formula & space group & system & method & remark & result \\
\hline
4H-silicon carbide & P6$_{3}$mc, No. 186 & pair made of F replacing C and P replacing C, 4H polytype, charge +1, spin 1/2, on the quasi-cubic site of C and the quasi-cubic site of C, about C1 symmetry, nucleus: F with 1 Si at 1.63 Å, part of the defect, 2.23 Å from the atom with the most spin & DFT-HSE06 & in a test radical the isotropic part was over 25% off the all-electron value & principal value of A(¹⁹F) with the smallest magnitude 476 MHz; middle-magnitude ¹⁹F HFC tensor principal component 481 MHz; principal value of A(¹⁹F) with the largest magnitude 633 MHz; core-polarization contribution to the isotropic ¹⁹F hyperfine constant -22.5 MHz \\
silicon (Si) & - & pair made of a substitutional Zn dopant and an interstitial Ni atom, charge 0, spin 1, about C3v symmetry, nucleus: Si with 4 Si at 2.36 Å, 5.99 Å from the atom with the most spin, mean of 6 alike & DD-PBE0 on HSE06 geometries & the ground state is unsure; the isotropic part lacks core polarization & ²⁹Si Fermi contact term -6.54 MHz; anisotropic ²⁹Si hyperfine constant b (A∥ = a + 2b) -1.61 MHz \\
As dangling bond backed by two Ga and one As, near the Al$_{2}$O$_{3}$/As-terminated GaAs(001) interface & - & 1.6 Å into the GaAs from interface 2, the lower As-terminated (001) face of GaAs against Al2O3, total charge 0, reaction: As-H + H′2 → As-H′ + HH′ & RPBE & one path at one site in one model; an end point may not be fully relaxed; more than one step, with one saddle converged; not checked against measurements & ΔE$_{TS}$ relative to a lone neutral passivated DB and H$_{2}$ gas 1.23 eV \\
α-Al2O3 & R-3c & Ge on Al's site next to Si on Al's site, charge +1, spin 1/2, about C1 symmetry, nucleus: O with 3 Al at 1.85 to 1.98 Å and 1 Ge at 1.95 Å, 1.95 Å from the atom with the most spin & DFT-HSE06 & this charge is never the stable one & ¹⁷O HFC principal value A$_{ii}$ (lowest in magnitude) -129 MHz; intermediate-magnitude principal value of the ¹⁷O hyperfine tensor -129 MHz; ¹⁷O A-tensor eigenvalue of largest magnitude -192 MHz; A$_{iso}$^core(¹⁷O) 15.3 MHz \\